Calculated properties

Q: What does HSE06 on r2SCAN+rVV10 geometries give for layered hexagonal phase of Ga$_{0.75}$Sc$_{0.25}$N with an indium cation fraction of 12.5%, constrained to stay flat (zero stress, one Ga$_{30}$Sc$_{12}$In$_6$N$_{48}$ special quasirandom structure (SQS)) (remark: not checked against measurements)?
A: The highest occupied level relative to that of the wurtzite phase, aligned at the anions is 0.71 eV and the CBO with respect to the wurtzite phase (anion-aligned, positive if higher than in wurtzite) is 0.01 eV.

Task: estimate the HSE06//r2SCAN+rVV10 result for the removal of one surface atom as SiCl(g) on Si(111) with a full layer of Cl, one on each top Si atom (surface unit cell of 1.15 nm²) (remark: not checked against measurements; an upper bound).
Answer: lowest removal energy found among the sites, with any ligands supplied by the surface 6.05 eV

Task: estimate the ωB97M-V//r2SCAN+rVV10 result for the ligand transfer F* + AlCl(CH3)2 → Cl* + AlF(CH3)2, which hands Cl to a top Hf atom (originally bonded to 6 F) on HfF$_4$(100) surface (surface unit cell of 1.52 nm²) (remark: r2SCAN+rVV10 missed its lab check on barriers; a higher saddle may lie on the way; a lower path may exist).
Answer: reaction barrier with respect to the adsorbed reactant 0.23 eV, E$_{TS}$ relative to the separated reactants -1.59 eV, transition-state energy relative to the adsorbed products 0.21 eV and overall energy barrier, desorption included (largest energy rise from any state to any later state) 1.82 eV

Q: What does HSE06 hybrid DFT give for a Si atom occupying a Hf lattice site (SiHf) in hafnium dioxide (HfO$_2$) [Pca2$_1$] (remark: a charge may not be stable; the host's gap may be too narrow)?
A: The (-1/0) level relative to the valence band maximum is 4.96 eV, the (-1/0) level's depth below the conduction band minimum is 1.11 eV, the (-2/-1) level relative to the valence band maximum is 5.07 eV and the (-2/-1) level's depth below the conduction band minimum is 1.00 eV.

Task: estimate the HSE06 on r2SCAN geometries result for an O atom (bonded to 1 In and 2 Ga; 2.83 Å from the defect) at an O vacancy holding two H (charge 0; as two H on metals; the missing O was bonded to 2 In and 1 Ga; nearest metals In at 2.0 Å, Ga at 2.0 Å, In at 2.9 Å, Ga at 3.6 Å and Ga at 3.9 Å) in amorphous InGaZnO4 (remark: such values missed their lab check; a learned potential made the glass; includes a lasting rearrangement of the glass).
Answer: ¹⁷O quadrupole coupling constant (C_Q) 6.56 MHz

Task: estimate the optB88-vdW//rev-vdW-DF2 result for the reaction CCC(CH3)CO* + O* → CCC(CH2)CO* + OH* on Ru(10-15) (remark: not checked against measurements).
Answer: reaction energy at infinite separation of the adsorbed species 0.41 eV

Task: estimate the harmonic transition-state theory on rev-vdW-DF2 result for CH$_3$C(CH$_2$)CH$_2$(ads) → CH$_3$C(CH)CH$_2$(ads) + H(ads) on IrAl(110) with mixed Al/Ir termination (remark: this method missed its lab check on barriers).
Answer: lg(k$_{fwd}$/s⁻¹) at 200 °C 7.1, lg(k$_{fwd}$/s⁻¹) at 300 °C 8.2, lg(k$_{fwd}$/s⁻¹) at 400 °C 9.0 and log10 of the reverse rate constant in s⁻¹ at 300 °C, per site at unit coverages 7.1

Task: estimate the RPBE//rev-vdW-DF2 result for N$_2$H$_4$* → 2 NH$_2$* on CH$_2$CHCH$_2$-precovered Rh(111) (2.0 CH$_2$CHCH$_2$/nm²) (1.01 nm² surface supercell).
Answer: activation energy from the adsorbed reactant 0.46 eV, reverse barrier height, E$_b$,rev, from products at infinite separation on the surface 1.68 eV and ΔΔE_TS (covered − clean, each vs. gas phase) 0.32 eV

Q: What does HSE06 hybrid DFT give for a Nb atom occupying a Ti lattice site (NbTi) in anatase titanium(IV) oxide (chemical potentials referenced to the elemental phases) (remark: a hybrid suits this metal reservoir poorly; not checked against measurements)?
A: The formation energy ΔE$_f$ with the Fermi level at the center of the bandgap is -0.31 eV, the thermodynamically stable charge state at E$_F$ = E$_{VBM}$ + E$_g$/2 is 1 e and the energy of formation for net charge +1 with the electron chemical potential at the VBM is -2.15 eV.

Task: estimate the transition-state theory on RPBE with r2SCAN+rVV10's prefactor result for a single N atom adsorbed on Mo(110) (remark: the same calculation in r2SCAN+rVV10 missed its lab check on barriers).
Answer: hop frequency per pathway in the easiest direction at 25 °C 20 s⁻¹, hop frequency per pathway in the easiest direction at 100 °C 4100 s⁻¹, hop frequency per pathway in the easiest direction at 250 °C 1.8e+06 s⁻¹ and hop frequency per pathway in the easiest direction at 400 °C 5.1e+07 s⁻¹

Task: estimate the r2SCAN meta-GGA result for an In atom (bonded to 6 O; 2.29 Å from the defect) at an O vacancy holding one H (charge -1; as H on metal; the missing O was bonded to 2 In and 2 Ga; nearest metals In at 2.0 Å, In at 2.3 Å, Ga at 2.3 Å, Ga at 2.3 Å and In at 2.9 Å) in amorphous phase of In-Ga-Zn-O with 3:2:1 cation stoichiometry (remark: such values missed their lab check, which had only other elements; a learned potential made the glass; it may ionize in a larger cell; metals trap two of the electrons, and in HSE06 such forms are almost never as stable as charge +1).
Answer: ¹¹⁵In quadrupole coupling C_Q (eQV_zz/h) 150 MHz and η$_Q$ 0.78

Q: What does transition-state theory on rev-vdW-DF2//r2SCAN+rVV10 give for the reaction O-H* + HfCl4 → O-HfCl3* + HCl at a full inhibitor layer of butylphosphonic acid (bound by BuPO3H2 + OH* → PC4H10O3* + H2O; 5.4 per nm²) on a-Al$_2$O$_3$ (7.2 OH/nm²) (1.11 nm² supercell, gas pressure 10 Pa) (remark: not checked against measurements; from a constrained structure, not a true saddle; one patch of a glass that a learned potential made; the reference layer relaxed to a lower form; the slab has a lower form; with estimated vibrations)?
A: The log10 k$_{fwd}$ (k$_{fwd}$ in s⁻¹, adsorbed reactant) at 250 °C is -52.2.

Task: estimate the rev-vdW-DF2 with HSE06 band edges result for a Ba atom occupying an Al lattice site (BaAl) in wurtzite aluminium nitride (chemical potentials referenced to the elemental phases) (remark: not converged with the cell's size; not checked against measurements).
Answer: formation energy ΔE$_f$ with the Fermi level at the center of the bandgap 6.30 eV and thermodynamically stable charge state at E$_F$ = E$_{VBM}$ + E$_g$/2 -1 e

Q: What does r2SCAN+rVV10 give for a substitutional Si atom (SiTe) in trigonal tellurium?
A: The nearest-neighbour Si–Te distance, charge state 0 is 2.57 Å, the off-centre displacement of the Si atom at charge 0 is 0.50 Å, the nearest-neighbour Si–Te distance, charge state -2 is 2.65 Å and the off-centre displacement of the Si atom at charge -2 is 0.09 Å.

Q: What does r2SCAN meta-GGA give for an O atom (bonded to 3 In; 3.92 Å from the defect) at an O vacancy (charge +2; the missing O was bonded to 1 In and 2 Ga; nearest metals Ga at 2.1 Å, In at 2.3 Å, Ga at 2.8 Å, In at 3.4 Å and Ga at 3.4 Å) in amorphous In-Ga oxide (In:Ga = 3:1) (remark: not checked against measurements; a learned potential made the glass; includes a lasting rearrangement of the glass; without the cell's charged background, about 0.2 eV higher per unit of positive charge; with the core hole its sign may differ)?
A: The initial-state chemical shift of the O 1s binding energy from its mean in the defect-free film is -0.09 eV and the defect-induced initial-state shift in the O 1s binding energy of the same atom is 0.12 eV.

Q: What does r2SCAN+rVV10 give for the etch step (*O)3Si(OH) + HCl(g) → (*O)2SiCl(OH) + *OH (HCl breaking the Si-O back bond) on a-SiO$_2$ with 4.1 OH/nm² (starting geometry around one Si atom: Si-O bonds of 1.59, 1.61, 1.64 and 1.65 Å, in a cell of 1.45 nm²) (remark: not checked against measurements; one patch of a glass that a learned potential made; one site of one small amorphous model; the surface is metastable, as it has a lower form)?
A: The initial-state adsorption energy E$_{ads}$ (negative values indicate binding) is -0.52 eV, the ΔE$_{rxn}$ (separated reactants → product) is 0.50 eV and the ΔE$_{rxn}$ (separated reactants → product, most favourable site found) is -0.68 eV.

Task: estimate the DFT-LDA result for Ti:Hf$_{0.5}$Zr$_{0.5}$O$_2$ in the antipolar Pbca phase, 6.25 cation% Ti (epitaxially strained to the (111) plane of the polar phase at -1% biaxial strain, in its own lowest-energy orientation, single Hf$_{15}$Zr$_{15}$Ti$_2$O$_{64}$ SQS) (remark: not checked against measurements).
Answer: smallest of the three pseudocubic lattice parameters 4.937 Å, intermediate pseudocubic lattice parameter 4.985 Å and longest edge of the pseudocubic cell 5.161 Å

Q: What does transition-state theory on ωB97M-V//PBE0-D3(BJ) give for the gas-phase reaction SnH3Et → SnH2 + C2H6 (remark: not checked against measurements)?
A: The lg(k∞/s⁻¹) at T = 200 °C is -12.2, the lg(k∞/s⁻¹) at T = 300 °C is -7.6 and the lg(k∞/s⁻¹) at T = 400 °C is -4.4.

Q: What does rev-vdW-DF2 give for Rh substitutional at the Pt site of freestanding single-layer 1T-PtS$_2$ (remark: a lower bound, as the guest's own compounds aren't counted; not checked against measurements)?
A: The E$_f$ (q = 0, Pt-rich, μ_Rh = μ(fcc Rh)) is 0.63 eV and the E$_f$ (q = 0, S-rich, μ_Rh = μ(fcc Rh)) is -0.36 eV.

Q: What does r2SCAN+rVV10 give for wurtzite Al$_{0.75}$Sc$_{0.25}$N alloyed with B at 4.17% of the cation sites (zero stress, one Al$_{34}$Sc$_{12}$B$_2$N$_{48}$ special quasirandom structure (SQS))?
A: The average Born dynamical charge of N transverse to the c axis is -2.70 e and the mean Z*$_{zz}$ of N (z ∥ c) is -2.87 e.

Q: What does LC-ωPBE-D3(BJ)/SMD//B3LYP-D4 give for Al–O bond cleavage in the aluminum silicate cluster model [Al(OH)$_3$–OSi(OH)$_3$]⁻ by aqueous HCl (3 extra explicit H2O, [preassociated etchant] = 1 M, via initial coordination of the entering group to the metal) (remark: this method missed its lab check; includes the metal's uptake of water; the metal may hold too few waters; forms with a further bridge, which can be much lower, were left out)?
A: The ΔG$_{RC}$ relative to isolated reactants (T = 25 °C) is -32.0 kJ mol⁻¹, the ΔG$_{TS1}$ referenced to the separate reactants (Al–Cl bond making and H transfer, T = 25 °C) is 18.3 kJ mol⁻¹, the Gibbs free energy of the intermediate (bond intact, new non-water ligand on the metal) relative to the separated reactants at 25 °C is 4.4 kJ mol⁻¹, the Gibbs free energy of TS2 (Al–O bond cleavage) relative to the separated reactants at 25 °C is 16.1 kJ mol⁻¹ and the Gibbs free energy of the product complex relative to the separated reactants at 25 °C is -0.3 kJ mol⁻¹.

Task: estimate the rev-vdW-DF2 result for the O_Si defect in the topmost plane of the Si-terminated (011) surface of IrSi (shortest axis b, longest axis c, oxygen relaxes out of the lattice site) (remark: a whole plane shifted sideways, so it may depend on the slab's size).
Answer: h_O above the clean-surface top atomic plane 0.78 Å, O off-centering distance 1.72 Å, O–Si NN distance 1.65 Å, O–Ir NN distance 2.07 Å, Bader charge of the oxygen atom -1.18 e and maximum host-atom displacement 1.20 Å

Q: What does r2SCAN+rVV10 give for a ferroelectric o-phase (Pca21) Hf$_{0.5}$Zr$_{0.5}$O$_2$ (001) layer between two grounded Mo (110) contacts (8 cation planes thick, ordered alloy, bcc Mo strained to fit the film, single domain, polarization counted from cubic fluorite, with Si in place of all the outermost cations at its top interface, polarized toward the top interface, planes counted from the interface that the polarization points away from) (remark: not checked against measurements; an interface reacted)?
A: The layer-averaged cation Bader charge (cation layer 1) is 2.43 e, the layer-averaged cation Bader charge (cation layer 2) is 2.67 e, the layer-averaged cation Bader charge (cation layer 3) is 2.67 e, the layer-averaged cation Bader charge (cation layer 4) is 2.67 e, the layer-averaged cation Bader charge (cation layer 5) is 2.67 e and the layer-averaged cation Bader charge (cation layer 6) is 2.67 e.

Task: estimate the r2SCAN meta-GGA result for charge-compensated Gd-doped tetragonal HfO$_2$ (P42/nmc) with Gd on 6.25% of cation sites and vacancies on 1.56% of O sites (epitaxially strained to the (111) plane of the polar phase at -3% biaxial strain, in its own lowest-energy orientation, single Hf$_{30}$Gd$_2$O$_{63}$ SQS) (remark: not checked against measurements; the tetragonal cell is distorted, and is tetragonal only on average).
Answer: ε$_∞$ (mean) 4.53